Computed values

Task: estimate the LDA result for ordered Hf₀.₅Ti₀.₅O₂ in I4₁md (at 15 GPa).
Answer: hole mass (harmonic mean over directions) 1.874 m_e

Q: What does GGA-PBEsol give for LaInOTe in R3m?
A: The formation energy is -1.73 eV/atom.

Q: What does GGA-PBEsol give for TaVO₅ in I4mm?
A: The formation energy is -2.42 eV/atom.

Task: estimate the GGA-PBE result for PdNi in Pmmn (no spin).
Answer: energy relative to the ferromagnetic start 89.22 meV per Ni atom